| crystal | system | functional | remark | result |
|---|---|---|---|---|
| amorphous In-Ga-Zn-O (In:Ga:Zn = 2:3:1) | O atom (of a hydroxyl; neighbours Ga at 1.89 Å (which has 4 O), Ga at 2.11 Å (5 O); H at 0.971 Å; 0.97 Å from the defect) at interstitial H (charge +1; as a hydroxyl; nearest metals Ga at 2.4 Å, Ga at 2.5 Å, Ga at 3.2 Å, Ga at 3.2 Å and In at 3.5 Å), broadening width 1 eV, energies corrected to reproduce the experimental peak in ZnO | r2SCAN with a full core hole | such values missed their lab check; a learned potential made the glass; includes a lasting rearrangement of the glass | O K-edge onset energy (σ = 0.25 Mb) 534.02 eV; O K-edge XAS centroid (528–548 eV) 539.23 eV; photon energy at the only peak of the oxygen K-edge X-ray absorption spectrum 536.5 eV |
| InGaZnO4 in a low-density amorphous state at 4.75 g/cm³ | O atom (neighbours Ga at 1.82 Å (which has 4 O), Zn at 1.86 Å (3 O), Zn at 1.88 Å (3 O); 3.32 Å from the defect) at an O vacancy (charge 0; the missing O was bonded to 1 In, 1 Ga and 1 Zn; nearest metals In at 1.7 Å, Ga at 1.7 Å, Zn at 2.4 Å, Ga at 3.0 Å and Zn at 3.7 Å), broadening width 1 eV, energies corrected to reproduce the experimental peak in ZnO | r2SCAN with a full core hole | such values missed their lab check; a learned potential made the glass | O K-edge onset energy (σ = 0.25 Mb) 532.58 eV; O K-edge XAS centroid (528–548 eV) 538.78 eV; location of the 1st of 3 maxima in the O K-edge absorption cross-section 534.2 eV; O K-edge XAS peak position (peak 2 of 3) 537.0 eV; O K-edge absorption peak energy (3rd of 3 peaks) 543.2 eV |
| gallium zinc oxide (amorphous, 1 Ga per 1 Zn) | O atom (neighbours Ga at 1.84 Å (which has 4 O), Ga at 1.85 Å (4 O), Zn at 1.93 Å (4 O); 3.76 Å from the defect) at an O vacancy (charge +2; the missing O was bonded to 2 Ga and 1 Zn; nearest metals Ga at 1.9 Å, Zn at 2.0 Å, Ga at 2.7 Å, Ga at 3.3 Å and Zn at 3.4 Å), broadening width 1 eV, energies corrected to reproduce the experimental peak in ZnO | r2SCAN with half a core hole | such values missed their lab check; a learned potential made the glass | O K-edge onset energy (σ = 0.25 Mb) 533.08 eV; O K-edge XAS centroid (528–548 eV) 539.15 eV; location of the 1st of 2 maxima in the O K-edge absorption cross-section 537.3 eV; O K-edge XAS peak position (peak 2 of 2) 544.9 eV |
| gallium zinc oxide (amorphous, 1 Ga per 2 Zn) | O atom (neighbours Ga at 1.87 Å (which has 4 O), Zn at 1.96 Å (4 O), Zn at 2.03 Å (4 O), Zn at 2.12 Å (4 O); 2.69 Å from the defect) at an O vacancy (charge +2; the missing O was bonded to 1 Ga and 2 Zn; nearest metals Zn at 2.3 Å, Zn at 2.6 Å, Ga at 2.9 Å, Zn at 3.1 Å and Zn at 3.1 Å), broadening width 1 eV, energies corrected to reproduce the experimental peak in ZnO | LAK with a full core hole on r2SCAN geometries | such values missed their lab check; a learned potential made the glass | O K-edge onset energy (σ = 0.25 Mb) 532.62 eV; O K-edge XAS centroid (528–548 eV) 538.35 eV; photon energy at the only peak of the oxygen K-edge X-ray absorption spectrum 535.9 eV |